SiCl3I adsorbed on Ni-terminated δ-Ni2Si(100) (axes b < a < c) by r2SCAN+rVV10//rev-vdW-DF2 (remark: the same calculation in rev-vdW-DF2 missed its lab check on binding energies) => ΔG of adsorption at 200 °C and a pressure of 10 Pa, harmonic adsorbate model -0.18 eV, ΔG of adsorption at 300 °C and a pressure of 10 Pa, harmonic adsorbate model 0.08 eV, ΔG of adsorption at 400 °C and a pressure of 10 Pa, harmonic adsorbate model 0.34 eV
BH2N(CH3)2_ads on molybdenum (111) by optB88-vdW//rev-vdW-DF2 (remark: the same calculation in rev-vdW-DF2 missed its lab check on binding energies) => ΔG of adsorption at 200 °C and a pressure of 10 Pa, harmonic adsorbate model -0.51 eV, ΔG of adsorption at 300 °C and a pressure of 10 Pa, harmonic adsorbate model -0.24 eV, ΔG of adsorption at 400 °C and a pressure of 10 Pa, harmonic adsorbate model 0.03 eV
N2 adsorbed on Rh(211) by optB88-vdW//rev-vdW-DF2 (remark: the same calculation in rev-vdW-DF2 missed its lab check on binding energies) => ΔG of adsorption at 200 °C and a pressure of 10 Pa, harmonic adsorbate model 0.25 eV, ΔG of adsorption at 300 °C and a pressure of 10 Pa, harmonic adsorbate model 0.46 eV, ΔG of adsorption at 400 °C and a pressure of 10 Pa, harmonic adsorbate model 0.68 eV
Ru(EtCp)2 adsorbed on Al-terminated RuAl(100) by optB88-vdW//rev-vdW-DF2 (remark: the same calculation in rev-vdW-DF2 missed its lab check on binding energies) => ΔG of adsorption at 200 °C and a pressure of 10 Pa, harmonic adsorbate model 0.47 eV, ΔG of adsorption at 300 °C and a pressure of 10 Pa, harmonic adsorbate model 0.74 eV, ΔG of adsorption at 400 °C and a pressure of 10 Pa, harmonic adsorbate model 1.01 eV